Computed values

| compound | space group | system | measured | method | remark | result |
|---|---|---|---|---|---|---|
| ordered Mg₀.₂₅Cd₀.₂₅Zn₀.₅O | Pm | Ag_Cd center, 1 in 4 | - | DFT (PBE) | - | net μ_spin per cell 0.999 Bohr magnetons; largest atomic spin magnetic moment 0.285 Bohr magnetons |
| magnesium sulfide (10-10) surface | P6₃mc | 3.4 Å film | - | DFT (PBEsol) | - | electron affinity (EA) 2.23 eV |
| Rb₃PtO₂ (100) surface | P4₂/mnm | 13.0 Å film | - | SevenNet-0+D3(BJ) (machine-learned potential) | - | surface energy per unit area 0.42 J m-2 |
| Pb₃Sn₂SeTe₄ (100) surface | I4mm | 8.9 Å film | - | DFT (PBEsol) | - | mean NN distance 2.964 Å; distance between the top and bottom atomic planes of the slab 7.785 Å; shortest interatomic contact 2.795 Å |
| tetragonal strontium hafnate | I4/mcm | - | SrHfO3 (monoclinic): formation enthalpy = -1783.6 kJ/mol (298 K) | DFT (PBEsol) | doubtful: it includes the strain energy of another functional's geometry | E_f -3.41 eV/atom |
| ordered Si₀.₅Ge₀.₅C | P-4m2 | - | - | DFT (PBEsol) | - | mean atomic volume 11.2 Å^3/atom |
| PbCaTi₂O₆ | Pmm2 | F_O center (site 2 of 4), 8.33% F | - | PBE+U | - | calculated occupied-unoccupied gap 0.000 eV |
| Sn2Si2SSe7 | P1 | - | - | r²SCAN+D3(BJ) | doubtful: it includes the strain energy of another functional's geometry | energy of mixing ΔE_mix (reference states: Sn₄SSe₇ and Si₄SSe₇, both in space group C2) -13.88 meV/atom |
| o-hafnium oxide | Pca2₁ | - | HfO2 (phase not stated): formation enthalpy = -1118 kJ/mol (298 K) | DFT (PBE) | - | E_f -3.52 eV/atom |
| tetragonal zirconia | - | - | ZrO2 (tetragonal, P42/nmc): smallest direct gap = 5.87 eV (film, nanostructure, 5 nm layers in Al2O3 nanolaminate, Al2O3 absorption subtracted, optical transmission and reflection) | HSE03 | - | calculated min. direct gap 5.529 eV |
| Ti₈C₅ | R-3m | neutral v_C center (site 1 of 3), 26-atom cell, C-rich | - | DFT (PBEsol) | - | energy of formation 2.91 eV |
| AgGaSeTe | P3m1 | - | - | DFT (PBEsol) | - | mean atomic volume 22.0 Å^3/atom |